[RPBE ΔSCF on r2SCAN+rVV10 geometries] bare, unpassivated (110) RuAl, surface Al atom (bonded to 6 Ru and Al, and to F of the adsorbate; 0.2 Å above the adsorbate-free surface's top heavy atom; one of 2 alike) beside intact adsorbed MoF6, coverage 1.00 per nm² (remark: its lab check passed, but had no case like this; partly dissociated, with a bond stretched by over 18%; its calibration, in a metal, may not carry over; at best metastable, as a reacted form is lower): Al 2p3/2 core-level binding energy (CLBE, Fermi-level reference, aligned to one measured peak) = 72.41 eV
[HSE06 ΔSCF on r2SCAN+rVV10 geometries] bare (0001) surface of α-Al2O3, surface Al atom (bonded to 6 O; 0.7 Å below the adsorbate-free surface's top heavy atom) beside reacted SiH3Cl (split into SiH3 (on O) and Cl (on Al)), coverage 0.73 per nm² (remark: its lab check passed, but had no case like this; its calibration, in a metal, may not carry over; other products may be lower): Al 2p3/2 BE (vs. E_vac of the adsorbate-free surface, one-point calibration to experiment) = 78.65 eV
[r2SCAN ΔSCF on r2SCAN+rVV10 geometries] α-cristobalite SiO2(101) with 4.9 single silanols per nm², Al atom (in C4H10AlO4; bonded to O and C, and to 2 O of the surface) of the adsorbed product of the step O-AlMe(OiPr)* + O3 → O-AlMe(OCMe2-OOOH)* (earlier: AlMe2(OiPr) monomer binds at O-H and loses Me as CH4), coverage 0.61 per nm² (remark: its lab check passed, but had no case like this; its calibration, in a metal, may not carry over; the product may have lower forms): Al 2p3/2 BE (vs. E_vac of the adsorbate-free surface, one-point calibration to experiment) = 79.55 eV
[r2SCAN ΔSCF on r2SCAN+rVV10 geometries] pristine aluminum (111) substrate, surface Al atom (bonded to 8 Al, and to O of the adsorbate; 0.3 Å above the adsorbate-free surface's top heavy atom) beside intact adsorbed acetylacetone (enol), coverage 0.91 per nm² (remark: its lab check passed, but had no case like this): Al 2p3/2 core-level binding energy (CLBE, Fermi-level reference, aligned to one measured peak) = 72.95 eV, ΔBE(Al 2p3/2) vs. the substrate peak = 0.30 eV, initial-state contribution to the Al 2p3/2 core-level shift relative to the substrate peak = 0.15 eV, core-hole screening contribution to the Al 2p3/2 BE shift relative to the substrate signal = 0.15 eV
[RPBE ΔSCF on r2SCAN+rVV10 geometries] bare, unpassivated (110) NiAl, surface Al atom (bonded to 6 Ni and 2 Al, and to 2 F of the adsorbate; 0.2 Å above the adsorbate-free surface's top heavy atom) beside reacted XeF2 (split into Xe (with no bond to the surface) and 2 × F (on Al)), coverage 1.08 per nm² (remark: its lab check passed, but had no case like this; its calibration, in a metal, may not carry over; other products may be lower): Al 2p3/2 core-level binding energy (CLBE, Fermi-level reference, aligned to one measured peak) = 73.62 eV
[PBEsol ΔSCF on r2SCAN+rVV10 geometries] bare, unpassivated (10-10) AlN, surface Al atom (bonded to 3 N, and to O of the adsorbate; 0.1 Å above the adsorbate-free surface's top heavy atom) beside reacted MoO2Cl2 (split into ClMoO2 (on Al and N) and Cl (on Al)), coverage 1.08 per nm² (remark: its lab check passed, but had no case like this; its calibration, in a metal, may not carry over; other products may be lower): Al 2p3/2 BE (vs. E_vac of the adsorbate-free surface, one-point calibration to experiment) = 78.25 eV
[PBEsol ΔSCF on r2SCAN+rVV10 geometries] gaseous tris(diethylamido)aluminium (Al(NEt2)3), Al atom (bonded to 3 N), isolated molecule (remark: its lab check passed, but lacked some of these elements; its calibration, in a metal, may not carry over): vacuum-referenced Al 2p3/2 core-level binding energy calibrated against one experimental peak = 78.38 eV
[PBEsol ΔSCF on r2SCAN+rVV10 geometries] pristine molybdenum (110) substrate, Al atom (bonded to 3 Cl, and to 2 Mo of the surface) of intact adsorbed AlCl3, coverage 0.89 per nm² (remark: its lab check passed, but had no case like this; its calibration, in a metal, may not carry over; at best metastable, as a reacted form is lower): Al 2p3/2 core-level binding energy (CLBE, Fermi-level reference, aligned to one measured peak) = 73.60 eV
[RPBE ΔSCF on r2SCAN+rVV10 geometries] TiSi2(001) (Strukturbericht C54, clean surface), Al atom (in C2H6AlCl; bonded to 2 C and Cl, and to 2 Si and 2 Ti of the surface) of reacted AlMe2Cl (inserted into a surface bond), coverage 0.64 per nm² (remark: its lab check passed, but had no case like this; the thin slab distorts; the surface is metastable, as it has a lower form; its calibration, in a metal, may not carry over; other products may be lower): Al 2p3/2 core-level binding energy (CLBE, Fermi-level reference, aligned to one measured peak) = 73.67 eV